Simulation summary

the aqueous cleavage of the Al-N bond of Al(OH)2(H2O)-NH2 (a cluster model of AlN) by HCl, 3 further explicit waters, etchant at 1 mol/L, its parts already together, a path on which the metal first binds the new group by DLPNO-CCSD(T)/CBS//B3LYP-D4 plus ωB97M-V/SMD solvation (remark: this method missed its lab check; the metal has fewer neighbors than in many solids, so may react far more easily than its film; the metal may hold too few waters; ωB97M-V's barriers on metals are below measured ones) => ΔG‡ at 25 °C (maximum rise in G from the reactants or any prior minimum) 44.0 kJ mol⁻¹, log10 of the per-bond transition state theory rate in s⁻¹ at 25 °C with 1 M preformed etchant complex 5.1
the aqueous cleavage of the Si-H bond of Si-H on the dimer of a nine-atom cage cut from Si(100) and capped with H (a cluster model of silicon) by water (helped by NH3), 3 further explicit waters, etchant at 1 mol/L, associative path by PBE0-D3(BJ)/SMD//B3LYP-D4 (remark: this method missed its lab check) => ΔG‡ at 25 °C (maximum rise in G from the reactants or any prior minimum) 97.1 kJ mol⁻¹, log10 of the reaction rate per bond in 1/s from the Eyring equation at 25 °C with 1 M etchant -4.2
aqueous cleavage of the Si-C bond of Si(OH)2-CH2 in the ring Si(OH)2CH2(SiH2CH2) (a cluster model of SiC or SiCO) by OH⁻, microsolvated by 3 extra waters, 1 mol/L etchant, associative route by PBE0-D3(BJ)/SMD//B3LYP-D4 (remark: this method missed its lab check) => ΔG‡ at 25 °C (maximum rise in G from the reactants or any prior minimum) 52.6 kJ mol⁻¹, log10 of the reaction rate per bond in 1/s from the Eyring equation at 25 °C with 1 M etchant 3.6
the aqueous cleavage of the Si-N bond of SiF3-NHSiH3 (a cluster model of silicon nitride) by water, 4 further explicit waters, in pure water, associative path by DLPNO-CCSD(T)/CBS//B3LYP-D4 plus ωB97M-V/SMD solvation (remark: this method missed its lab check; rough, as its top isn't a saddle; ωB97M-V's Si-N barriers are far below those from measured etch rates) => ΔG‡ at 25 °C (maximum rise in G from the reactants or any prior minimum) 30.5 kJ mol⁻¹, log10 of the per-bond transition state theory rate in s⁻¹ at 25 °C in pure H2O 7.5